DFT results

Within GGA-PBEsol, diffusion of V_Ir along the Σ3 (111) symmetric tilt grain boundary with a [1-10] tilt axis in CsCl-type IrAl (remark: not checked against measurements) is found to have a defect segregation energy with respect to bulk IrAl (negative = bound) of 1.22 eV.